1. Nb2V3Mo2 in R-3m, (10-11) surface plane, 3.7 Å film: PBEsol+DMFT maximum dynamically screened moment of a d shell in the paramagnetic state 0.524 Bohr magnetons, largest instantaneous d-shell moment m_inst 1.996 Bohr magnetons, quasiparticle mass renormalization 1.369